a-InGaZnO4 (low density, 5.53 g/cc), O atom (bonded to 1 In and 2 Ga; 3.97 Å from the defect) (the higher in coupling of 2 such) at interstitial H (charge +1; as a hydroxyl; nearest metals Zn at 2.3 Å, Zn at 2.4 Å, In at 2.5 Å, Ga at 2.7 Å and Ga at 3.4 Å)
functional: r2SCAN
remark: such values missed their lab check; a learned potential made the glass
electric quadrupole coupling constant C_Q of the O-17 nucleus: 6.01 MHz
quadrupolar asymmetry parameter ηQ: 0.32

amorphous 4:2:3 indium-gallium-zinc oxide, O atom (bonded to 3 In and 1 Zn; 2.88 Å from the defect) at an O vacancy holding one H (charge +1; as H on metal; the missing O was bonded to 2 In and 2 Ga; nearest metals Ga at 1.8 Å, Ga at 2.1 Å, In at 2.5 Å, In at 2.5 Å and Zn at 3.2 Å)
functional: HSE06 on r²SCAN geometries
remark: such values missed their lab check; a learned potential made the glass
electric quadrupole coupling constant C_Q of the O-17 nucleus: -2.16 MHz